CoGaAl2 (space group Cmcm) | HSE06 | lowest optical phonon at the zone centre (negative if imaginary): 96.88 cm⁻¹